Simulation summary

* rhombohedral Pd2CuGe4 (space group R-3m): r2SCAN interband contribution to ε2 at 0.5 eV 86, interband contribution to ε2 at 0.75 eV 58, interband contribution to ε2 at 1 eV 51, interband contribution to ε2 at 1.25 eV 35, interband contribution to ε2 at 1.5 eV 24, interband contribution to ε2 at 2 eV 21